Computed values

Within r2SCAN, SnIn2Sr [P21/m, monoclinic] is found to have an electron occupation of the 5p subshell per tin atom of 3.0 and an EF-referenced center of mass of the occupied Sn 5p partial DOS of -3.07 eV.

Within r2SCAN, Ga2EuAs2O7 [R32, rhombohedral] is found to have an electron occupation of the 5d subshell per europium atom of 0.7, a Eu 5d-band center vs. VBM (occupied states) of -6.65 eV, an electron occupation of the 4f subshell per europium atom of 7.0, a Eu 4f-band center vs. VBM (occupied states) of -0.04 eV, an electron occupation of the 4s subshell per gallium atom of 0.5 and a Ga 4s-band center vs. VBM (occupied states) of -9.81 eV.